DFT results

At the DFT-r2SCAN level, α-AlTi3C2 (temperature: 300 K) shows a cubic anharmonic force as a percentage of the harmonic force at classical thermal displacements of 12, a Γ_4ph as a percentage of Γ_total for heat-carrying phonons of 8 and a percentage contribution of tunneling to thermal conductivity of 1.